First-principles data

monoclinic TiSc₂SiO₇ in Cm by DFT-PBE (remark: doubtful: it includes the strain energy of another functional's geometry) -> formation energy per atom -3.20 eV atom⁻¹
Na3BSeS2 in C2/c by DFT (LDA) -> formation energy per atom -0.95 eV atom⁻¹
monoclinic Nb₂Zr₄C₃N₃ in Pm by PET-OMat-S (machine-learned potential) -> formation energy per atom -1.25 eV atom⁻¹
L12 PdNi₃ in Pm3̄m by PET-OMat-S (machine-learned potential) -> formation energy per atom 0.03 eV atom⁻¹
cubic stannic sulfide (SnS₂) in Fd3̄m by DFT (LDA) (remark: doubtful: it includes the strain energy of another functional's geometry) -> formation energy per atom -0.48 eV atom⁻¹ [experiment: SnS2 (hexagonal, P-3m1): formation enthalpy = -0.5307 eV/atom (298.15 K)]
rock-salt tantalum(IV) carbide by vdW-DF-cx (remark: doubtful: it includes the strain energy of another functional's geometry) -> formation energy per atom -0.74 eV atom⁻¹ [experiment: formation enthalpy = -34.2 kcal/mol (NaCl type, 298 K)]
trigonal InSc₂N₃ in P3̄m1 by DFT-PBE (remark: doubtful: it includes the strain energy of another functional's geometry) -> formation energy per atom -1.34 eV atom⁻¹
Sc4In2AlGa3N10 in Cm by SevenNet-l3i5 (machine-learned potential) -> formation energy per atom -0.81 eV atom⁻¹